DFT results

Within r2SCAN with HSE06 band edges, the point defect C_As in Ti₂Rh₂SbAs (No. 6) (Wyck. 1a, frac. coords. 0.25 0 0.24) (remark: further charges may be stable) is found to have a 300 K emission peak width (FWHM) for capture of a CBM electron by the 0 charge state of 0.34 eV.